orthorhombic GaAl5Sb6 (Pmm2), V_Sb^0 (site 4 of 4), calculated in a cell of 48 atoms
functional: r2SCAN
mean outward shift of the defect site's first shell of neighbours: -0.361 Å
largest shift of a host atom: 0.496 Å

tetragonal YbPd2Si2 (I4/mmm), V_Yb^0, calculated in a cell of 25 atoms
functional: r2SCAN
mean outward shift of the defect site's first shell of neighbours: -0.004 Å
largest shift of a host atom: 0.018 Å